First-principles data

Calculations on Al5GaPd6 (space group Immm) with r²SCAN yield a states at the Fermi level per eV per atom of its element (Pd 4d) of 0.20, a states at the Fermi level per eV per atom of its element (Ga 4s) of 0.072, a states at the Fermi level per eV per atom of its element (Ga 4p) of 0.31 and a states at the Fermi level per eV per atom of its element (Al 3p) of 0.29.

Calculations on AsLaO (space group P2_1/m) with r²SCAN yield a states at the Fermi level per eV per atom of its element (La 5d) of 0.058, a states at the Fermi level per eV per atom of its element (La 4f) of 0.023, a states at the Fermi level per eV per atom of its element (As 4s) of 0.022, a states at the Fermi level per eV per atom of its element (As 4p) of 0.28 and a states at the Fermi level per eV per atom of its element (O 2p) of 0.018.

Calculations on AcB4Mo3O12 (space group R32) with r2SCAN+U yield a largest spin moment within a sphere of 1.75 μB.

Calculations on FeO6TeZn2 (space group P1) with r2SCAN+U yield a mean Bader charge (Zn) of 1.37 e, a mean Bader charge (Fe) of 1.53 e, a mean Bader charge (Te) of 3.40 e and a mean Bader charge (O) of -1.28 e.

With r²SCAN, we obtain for PbNp2O8 (space group C2/m) an electrons per atom (filled shells, Pb 6s) of 1.8, a band centre from the valence band top (filled shells, Pb 6s) of -5.17 eV, an electrons per atom (filled shells, Pb 6p) of 0.7, a band centre from the valence band top (filled shells, Pb 6p) of -3.38 eV, an electrons per atom (filled shells, Np 6d) of 1.6 and a band centre from the valence band top (filled shells, Np 6d) of -3.79 eV.

Calculations on Rb3Ac2PuS6 (space group C2/m) with r2SCAN+rVV10 shifted to the HSE06 gap yield a refractive index at long wavelengths of 1.99, an electronic permittivity of 3.96, a refractive index at 589 nm of 2.04, a birefringence at long wavelengths of 0.097, a birefringence at 589 nm of 0.113 and a Abbe number of 25.

With HSE, we obtain for CoFr2Se2 (space group Ibam) a theoretical least direct gap of 2.94 eV and a theoretical band gap with spin-orbit coupling of 2.78 eV.

Calculations on NiSc3Te2Zr3 (space group P-62m) with r²SCAN yield a width of hyperbolic range of 0.00 eV and a mean interband ε2 from 800 to 2500 nm of 33.

Calculations on Cd2O(OH)2 (space group P-3m1) with HSE yield a theoretical least direct gap of 2.24 eV and a theoretical band gap with spin-orbit coupling of 2.21 eV.

Calculations on AsCaMgPSr (space group Cmc2_1) with r2SCAN+rVV10 yield a mean electron effective mass of 0.37 m_e.

Calculations on Fr3H8Mo (space group I-42m) with r²SCAN yield a net magnetic moment of 0.0 μB/atom.

Calculations on NiCu3Al2 (space group Cmmm) with r²SCAN yield an electrons per atom (filled shells, Ni 3d) of 9.0, a band centre from the Fermi level (filled shells, Ni 3d) of -1.89 eV, an electrons per atom (filled shells, Cu 3d) of 9.7, a band centre from the Fermi level (filled shells, Cu 3d) of -3.67 eV, an electrons per atom (filled shells, Al 3p) of 2.6 and a band centre from the Fermi level (filled shells, Al 3p) of -4.33 eV.

Calculations on CaIr2V2 (space group I4/mmm) with r²SCAN yield a states at the Fermi level per eV per atom of its element (Ca 3d) of 0.26, a states at the Fermi level per eV per atom of its element (V 3d) of 0.82 and a states at the Fermi level per eV per atom of its element (Ir 5d) of 0.20.

Calculations on CuMg8Pt2 (space group Immm) with r²SCAN yield a states at the Fermi level of 0.34 per eV per atom.

With r²SCAN, we obtain for Pt5Zn2Sn (space group Pbam) a states at Fermi level with spin-orbit coupling of 0.18 per eV per atom.

With r²SCAN, we obtain for GaOSc4Sn (space group Cmcm) an electrons per atom (filled shells, Sc 3d) of 1.7, a band centre from the Fermi level (filled shells, Sc 3d) of -2.16 eV, an electrons per atom (filled shells, Ga 4s) of 1.3, a band centre from the Fermi level (filled shells, Ga 4s) of -6.33 eV, an electrons per atom (filled shells, Ga 4p) of 2.9 and a band centre from the Fermi level (filled shells, Ga 4p) of -1.68 eV.

Calculations on C9H18Cu2N7 (space group P-1) with r2SCAN+rVV10 shifted to the HSE06 gap yield an onset of direct absorption at 1 per μm of 3.62 eV, a theoretical onset above band gap of 0.06 eV, an onset of direct absorption at 10 per μm of 5.73 eV, a direct absorption at 589 nm of 0.00 per μm and an efficiency of an ideal solar cell 0.5 μm thick by direct absorption of 0.6 %.

With HSE, we obtain for Ir2K3NaO9 (space group P6_3/mmc) a theoretical least direct gap of 0.79 eV.

With r²SCAN, we obtain for ScRhBi (space group F-43m) a nearest neighbours (Rh–Bi) of 2.78 Å and a nearest neighbours (Sc–Rh) of 2.78 Å.

Calculations on Al2TiCl8 (space group C2/c) with r2SCAN+U+rVV10 yield an elastic constant (C44) of 7.4 GPa, an elastic constant (C55) of 10.3 GPa, an elastic constant (C66) of 6.6 GPa, an elastic constant (C15) of -7.0 GPa, an elastic constant (C25) of -0.8 GPa and an elastic constant (C35) of -3.7 GPa.

Calculations on BaAgSn2Se6 (space group C2/c) with r2SCAN+rVV10 yield a field gradient Vzz (Sn) of 15.5 ×10²¹ V/m² and a field gradient's asymmetry (Sn) of 0.31.

With r²SCAN, we obtain for Hf3Ir4Mg (space group R-3m) a magnetisation of 0.11 T and a spin polarisation at Fermi level of -11 %.

Calculations on TiMo5Ga2 (space group P-4m2) with r²SCAN yield a unscreened plasma energy of free electrons of 2.72 eV, a least unscreened plasma energy over polarisations of 2.53 eV, a lowest plasmon of 21.21 eV, a sunlight absorbed by an opaque piece of 38 %, a daylight through a 10 nm film of 15 % and a width of hyperbolic range of 0.00 eV.

Calculations on Pb3Y (space group Pm-3m) with r²SCAN yield a states at the Fermi level of 0.66 per eV per atom.

With r²SCAN, we obtain for WFePd4 (space group P4/mmm) a volume of 15 Å³/atom.

With r2SCAN+rVV10, we obtain for CaHBr (space group Cmcm) an electron mass (along a) of 0.58 m_e and an electron mass (along c) of 0.60 m_e.

With r2SCAN+rVV10, we obtain for CsNaPdSb2 (space group Cmcm) a mean Bader basin volume (Cs) of 37.2 Å³, a mean Bader basin volume (Na) of 11.1 Å³, a mean Bader basin volume (Pd) of 24.6 Å³ and a mean Bader basin volume (Sb) of 42.0 Å³.

With r²SCAN, we obtain for BeICl (space group C2/m) a r2SCAN gap without the coupling of 5.22 eV.

With r²SCAN, we obtain for Ir2Mg5 (space group P6_3/mmc) a formation energy of -0.3 eV/atom.

Calculations on Br6SnTl2Zn (space group R-3) with r2SCAN+rVV10 yield a formation energy of -0.9 eV/atom.

Calculations on recoil-free γ-ray resonance absorption by tin-119 in Ge2Pd8Sn (space group C2/m) with r²SCAN yield an isomer shift against CaSnO3 or SnO2 (Sn) of 1.59 mm/s, a quadrupole splitting (Sn) of 0.90 mm/s, a field gradient Vzz (Sn) of -10.6 ×10²¹ V/m² and a field gradient's asymmetry (Sn) of 0.43.

Calculations on AsLaO3 (space group P2_1/m) with GW (G₀W₀@r2SCAN) yield a quasiparticle weight at valence top of 0.78 and a quasiparticle weight at conduction bottom of 0.81.